Calculated properties

CaPb2TeO6 (Fm-3m) by PBE -> electron effective mass 0.35 m_e
Ga3Al3NAs5 (#25), under biaxial strain of +0.8% in the (001) plane by optB88-vdW -> electron effective mass 0.19 m_e
Cu2InGaO4 (#164) by WC -> electron effective mass 0.47 m_e
NaBiF6 (Fm-3m) by rev-vdW-DF2 -> electron effective mass 1.02 m_e
CdZnSSe (#156) by r2SCAN -> electron effective mass 0.14 m_e
Bi2Te3 (#166), under biaxial strain of -1.5% in the (0001) plane by PBEsol (remark: doubtful: the gap is so narrow that the bands may be inverted) -> electron effective mass 0.08 m_e; vs lab value: unstrained Bi2Te3 (tetradymite, R-3m): electron mass 0.58 m_e (density-of-states)
Mg2HfTiO6 (#225) by PBE -> electron effective mass 0.28 m_e
perovskite KZnF3 (#221), under uniaxial strain of +2% in the [001] direction by rSCAN -> electron effective mass 0.46 m_e
Zn5S2Se2Te (I-4m2) by LDA -> electron effective mass 0.11 m_e
SbI3Cl8 (#2), under uniaxial strain of +1% in the [100] direction by r²SCAN+D3(BJ)-ATM (remark: doubtful) -> electron effective mass 2.75 m_e
Li2TaNbO6 (#148) by PBE -> electron effective mass 0.63 m_e
NaZnCO3F (#187), at 6 GPa by PBE -> electron effective mass 0.43 m_e
As3N5 (#44), under biaxial strain of -2.4% in the (100) plane by r2SCAN -> electron effective mass 0.25 m_e
Ba2PbTiO6 (#25) by r2SCAN -> electron effective mass 0.29 m_e
Pb2HfZrO6 (R3m), at 3 GPa by RPBE -> electron effective mass 0.35 m_e
RbSrLaTeO6 (#216) by PBE -> electron effective mass 0.55 m_e
BiSc2N3 (#71) by PBE -> electron effective mass 0.72 m_e
InAl3N4 (P3m1), at 4 GPa by PBE -> electron effective mass 0.28 m_e
wurtzite GaN, under biaxial strain of +3% in the (0001) plane by GLLB-SC -> electron effective mass 0.17 m_e; vs lab value: unstrained GaN (wurtzite, P63mc): electron mass 0.2 m_e (300 K)
BaSrPt2O6 (#187) by PBEsol -> electron effective mass 0.88 m_e
InGa5N6 (#8) by PBE -> electron effective mass 0.14 m_e
CsGaF4 (I-4m2) by LDA -> electron effective mass 0.55 m_e
B2 TlCl by PBE -> electron effective mass 0.22 m_e; vs lab value: electron mass 0.56 m_e (polaron mass, low temperature, cyclotron resonance)
W2TeO9 (#65), [100], [001] shear strain component = +1.5% by LDA (remark: doubtful) -> electron effective mass 0.24 m_e
demicheleite-(I) (BiSI), under uniaxial strain of -4.5% in the [100] direction by AM05 -> electron effective mass 0.33 m_e
K2SeBr6 (#225) by LDA -> electron effective mass 0.25 m_e
AgGaSeTe (#9), under biaxial strain of +2.4% in the (001) plane by PW91 (remark: doubtful: the gap is so narrow that the bands may be inverted) -> electron effective mass 0.04 m_e
perovskite KNiF3, under uniaxial strain of +2.4% in the [110] direction by PBE (remark: doubtful) -> electron effective mass 2.30 m_e
WSe2, isolated sheet, at the lattice parameters of WS2 by PBE -> electron effective mass 0.49 m_e
Ga2AlN3 (#36), under biaxial strain of -0.8% in the (001) plane by PBEsol -> electron effective mass 0.23 m_e
SnCd2F6 (#63) by PBE -> electron effective mass 1.51 m_e
HfSiC2 (P3m1) by WC -> electron effective mass 0.59 m_e